| formula | symmetry | method | density of states within about 0.4 eV of the Fermi level [states/eV per atom] |
|---|---|---|---|
| Ga2PtPdLa2N2 | #11 | GGA-PBEsol | 0.344 |